With DFT-r2SCAN, we obtain for Mo_Si at the coincidence-site interface between C54 TiSi2(001) and 3C-SiC(111) terminated by Si (substituting for Si 0.7 Å from the interface plane, one solute atom per 0.59 nm², matched at 3:7 surface cells, rotated by 10.7°, SiC strained by 1.6% and 1%, with a the shortest axis and c the longest) (remark: not checked against measurements; an idealized interface, with no sites tried inside the SiC; the solute relaxes over 1 Å off that site) a segregation energy relative to a substitutional site in bulk TiSi2 (negative = favorable segregation) of -1.50 eV.